r²SCAN molecular dynamics gives the N recoil in trisilicon tetranitride (β-Si3N4 structure, on a threefold axis, bonded to 3 Si, 182-atom cell at 0 K, kicked along [-0.73 0.22 0.51 1], 40° from pointing at a bonded neighbour, on a line that passes 0.4 Å from the Si atom 4.3 Å ahead, one trajectory after a recoil of 15.7 eV) a number of surviving N vacancies of 0.00, a number of surviving Si vacancies of 0.00, a residual misplaced atom count (interstitial, shifted or anti-site) of 2, a number of same-species replacements of 0.00 and a final PKA distance d_final from its starting site of 1.4 Å.